DFT results

[r2SCAN] PtSi [Pm-3m], with the lattice vectors of RuSi: average nearest-neighbour interatomic distance = 2.523 Å, mean distance d_avg of the 8 nearest atoms from the Pt site = 2.523 Å
[r2SCAN] Cu3BaO4 [Cmmm], +3% equibiaxial strain in (010), other strain components zero: average nearest-neighbour interatomic distance = 2.056 Å, distance from barium to the closest atom in its first coordination shell = 2.880 Å, longest Ba–X distance (X = first-shell neighbor) = 2.880 Å
[r2SCAN] CdI2-type PdTe2, -2.25% [0001] uniaxial strain, lateral dimensions fixed: average nearest-neighbour interatomic distance = 2.715 Å, distance from tellurium to the closest atom in its first coordination shell = 2.715 Å, longest Te–X distance (X = first-shell neighbor) = 2.715 Å
[r2SCAN] In2MgS4 [I-42m], with the lattice vectors of MgIn2Se4: average nearest-neighbour interatomic distance = 2.510 Å, mean distance d_avg of the 3 nearest atoms from the S site = 2.517 Å
[HSE06] H4SnNI3 [R3], with the lattice vectors of H4SnNBr3: average nearest-neighbour interatomic distance = 1.724 Å, average first-shell bond length around the I site = 2.481 Å
[HSE06+D3] tungstenite (WS2) [P63/mmc], [11-20]–[0001] shear strain: +1.12%: average nearest-neighbour interatomic distance = 2.391 Å, distance from sulfur to the closest atom in its first coordination shell = 2.391 Å, longest S–X distance (X = first-shell neighbor) = 2.391 Å
[r2SCAN] Nb8AsP7 [Cmm2], +1.6% biaxial strain in the (010) plane, other dimensions held: average nearest-neighbour interatomic distance = 2.570 Å, distance from phosphorus to the closest atom in its first coordination shell = 2.561 Å, longest P–X distance (X = first-shell neighbor) = 2.593 Å
[PBEsol] GaCo2Sr2Ge [P4mm], with the lattice vectors of Sr2Ir2GaGe: average nearest-neighbour interatomic distance = 2.627 Å, mean distance d_avg of the 4 nearest atoms from the Co site = 2.391 Å
[PBEsol] ZnS [R3m], with the lattice vectors of ZnSe: average nearest-neighbour interatomic distance = 2.438 Å, mean distance d_avg of the 4 nearest atoms from the S site = 2.439 Å
[r2SCAN] CuSrSeF [P4/nmm], with the lattice vectors of SrCuSF: average nearest-neighbour interatomic distance = 2.450 Å, mean distance d_avg of the 4 nearest atoms from the Se site = 2.470 Å
[r2SCAN] GaIn2N2As [P3m1], with the lattice vectors of In2AlN2As: average nearest-neighbour interatomic distance = 2.135 Å, average first-shell bond length around the Ga site = 1.933 Å
[HSE06] GaZn2CuTe4 [I-42m], +1.6% equibiaxial strain in (100), other strain components zero: average nearest-neighbour interatomic distance = 2.653 Å, distance from gallium to the closest atom in its first coordination shell = 2.665 Å, longest Ga–X distance (X = first-shell neighbor) = 2.665 Å
[PBEsol] MoAg2Cu [I4/mmm], on the lattice of MoRh2Cu: average nearest-neighbour interatomic distance = 2.646 Å, mean distance d_avg of the 12 nearest atoms from the Ag site = 2.667 Å
[PBEsol] CdNa2SiSe2Te2 [C2], with the lattice vectors of Ag2CdSiSe2Te2: average nearest-neighbour interatomic distance = 2.477 Å, mean distance d_avg of the 4 nearest atoms from the Na site = 2.814 Å
[r2SCAN] SrTe [P63/mmc], +2.4% uniaxial strain along [11-20], other dimensions held: average nearest-neighbour interatomic distance = 3.387 Å, distance from tellurium to the closest atom in its first coordination shell = 3.387 Å, longest Te–X distance (X = first-shell neighbor) = 3.403 Å
[r2SCAN] AlZn2 [Cmmm], with the lattice vectors of Ag2Al: average nearest-neighbour interatomic distance = 2.805 Å, mean distance d_avg of the 12 nearest atoms from the Zn site = 2.857 Å
[HSE06] AuAgO2 [Cmcm], with the lattice vectors of NaAuO2: average nearest-neighbour interatomic distance = 2.095 Å, mean distance d_avg of the 6 nearest atoms from the Ag site = 2.518 Å
[r2SCAN] ordered In0.75Ga0.25 [Pm-3m], with the lattice vectors of In3Sn: average nearest-neighbour interatomic distance = 3.365 Å, mean distance d_avg of the 12 nearest atoms from the Ga site = 3.365 Å
[r2SCAN] ordered Sn0.5Si0.5O2 [Pmn21], with the lattice vectors of SnGeO4: average nearest-neighbour interatomic distance = 1.890 Å, mean distance d_avg of the 6 nearest atoms from the Si site = 1.884 Å
[r2SCAN] Ru3ScB2 [P6/mmm], with the lattice vectors of LuRu3B2: average nearest-neighbour interatomic distance = 2.313 Å, mean distance d_avg of the 20 nearest atoms from the Sc site = 3.108 Å
[r2SCAN] Al2GaIn2As5 [I-4m2], with the lattice vectors of In2GaAl2P5: average nearest-neighbour interatomic distance = 2.414 Å, mean distance d_avg of the 4 nearest atoms from the As site = 2.445 Å
[PBEsol] ordered Au2Te0.5Se2.5 [I4/m] (remark: doubtful): average nearest-neighbour interatomic distance = 2.653 Å
[r2SCAN] RhSi [P213], on the lattice of CoSi: average nearest-neighbour interatomic distance = 2.344 Å, mean distance d_avg of the 13 nearest atoms from the Rh site = 2.514 Å
[r2SCAN] Ca2SSe [R-3m], +1.5% biaxial strain in the (0001) plane, other dimensions held: average nearest-neighbour interatomic distance = 2.925 Å, distance from calcium to the closest atom in its first coordination shell = 2.908 Å, longest Ca–X distance (X = first-shell neighbor) = 2.975 Å